Compound, Symmetry, Theory, Result, observed
gamma-CuBr, F-43m, RPBE, theoretical energy band gap 0.5 eV, band gap = 3.0 eV (approximate)
spinel CdCr2S4, Fd-3m, hybrid DFT (HSE06), high-frequency dielectric constant ε_∞ 7.31, "electronic permittivity = 7.84 (spinel, 79 K)"